Calculated properties

Calculations on zinc-blende boron phosphide(110) surface (film 6.4 angstroms in thickness) with HSE06@PBE yield an electron affinity of 4.8 eV.

With r2SCAN+rVV10, we obtain for the (110) surface of alpha-Sn [Fd-3m] (7.0 Å film, hydrogen-capped) an electron affinity of 3.9 eV.

Calculations on AlScY2N4(11-20) surface [R3m, rhombohedral] (film 8.1 angstroms in thickness) with LDA yield an electron affinity of 2.5 eV.

With PBEsol, we obtain for the (010) surface of Be2CdZnTe3Se [Cm] (8.2 Å film) an electron affinity of 3.4 eV.

Calculations on the (110) surface of chalcopyrite MgSiN2 [I-42d] (4.9 Å film) with HSE06@PBE yield an electron affinity of 2.6 eV.

With PBE+D3(BJ), we obtain for a nanosheet of WTaS4 [Cm, monoclinic] (1L nanosheet) an electron affinity of 5.6 eV.

Calculations on As_Te in a sheet of ordered AlTe0.5Se0.5 (site fraction 1/9) with HSE06 (remark: doubtful) yield an electron affinity of 4.8 eV.

With r2SCAN, we obtain for cubic gallium nitride(110) surface (film 11.1 angstroms in thickness) an electron affinity of 4.0 eV. Experimentally, GaN (P63mc) has an electron affinity of 4.1 eV.

With r2SCAN, we obtain for rhombohedral lanthanum oxyfluoride(0001) surface [R-3m, rhombohedral] (film 13.4 angstroms in thickness) an electron affinity of 1.3 eV.

Calculations on a nanosheet of ordered MoS1.5Se0.5 [P21/m, monoclinic] (2 layers thick) with optB88-vdW yield an electron affinity of 4.6 eV.

Calculations on SnPbSe2(11-20) surface [R-3m, rhombohedral] (film 4.3 angstroms in thickness) with optB88-vdW yield an electron affinity of 3.5 eV.

Calculations on the (11-20) surface of Hg2SSe [P3m1] (6.4 Å film) with PBE yield an electron affinity of 4.3 eV.

Calculations on a nanosheet of PtSnS4 with revPBE yield an electron affinity of 4.7 eV.

Calculations on the (010) surface of Sc2TiSiO7 [Cm] (13.0 Å film) with PBEsol yield an electron affinity of 2.5 eV.

With PBE+D3(BJ), we obtain for alpha-cristobalite silica(001) surface (film 10.6 angstroms in thickness) an electron affinity of 4.2 eV. When SiO2 (amorphous) is measured, the electron affinity is 0.9 eV (298 K).

Calculations on aluminum nitride(10-10) surface (film 13.5 angstroms in thickness) with PBE yield an electron affinity of 3.0 eV. As measured, AlN (wurtzite, P63mc) has an electron affinity of 1.9 eV (298 K).